Calculated properties

## Cu3NiCo2 [#156], Ga_Ni defect (next to 6 Cu and 6 Ni), dopant: Ga, 25%
DFT (PBEsol) results
DOS within ~0.4 eV of E_F: 0.850 states/eV per atom
electron spin polarization in an energy window around E_F: -54.44 %
total spin moment per cell: 14.31 μB
largest atomic spin magnetic moment: 1.670 μB

## AlY3O [#221], Ta_Y defect, 1 of 24 replaced
hybrid DFT (HSE06) results
DOS within ~0.4 eV of E_F: 0.481 states/eV per atom